First-principles data

With r2SCAN+rVV10, we obtain for Ti(101̄1)/ML phosphorene (remark: the sheet didn't stay whole) a rigid work of separation of 6.316 J m-2, a vertical separation dz at the interface of 1.64 Å, a contact work function of 4.209 eV and a vacuum level with the sheet relative to that without it of 0.388 eV.